First-principles data

We ran r2SCAN on SrPd₃Si₂ (#74) and found that its states at the Fermi level per eV per atom of its element (Sr 4d) is 0.61, its states at the Fermi level per eV per atom of its element (Pd 4d) is 0.24 and its states at the Fermi level per eV per atom of its element (Si 3p) is 0.42.

When HfRuSn (#62) is calculated with r2SCAN, the states at the Fermi level per eV per atom of its element (Hf 5d) is 0.25, the states at the Fermi level per eV per atom of its element (Ru 4d) is 0.22, the states at the Fermi level per eV per atom of its element (Sn 5s) is 0.008 and the states at the Fermi level per eV per atom of its element (Sn 5p) is 0.058.

We ran r2SCAN on NbIrPd (#63) and found that its states at the Fermi level per eV per atom of its element (Nb 4d) is 0.48, its states at the Fermi level per eV per atom of its element (Ir 5d) is 0.34 and its states at the Fermi level per eV per atom of its element (Pd 4d) is 0.13.

When Pd₇AgTe₂ (#139) is calculated with r2SCAN, the states at the Fermi level per eV per atom of its element (Pd 4d) is 0.43, the states at the Fermi level per eV per atom of its element (Ag 4d) is 0.11, the states at the Fermi level per eV per atom of its element (Te 5s) is 0.038 and the states at the Fermi level per eV per atom of its element (Te 5p) is 0.68.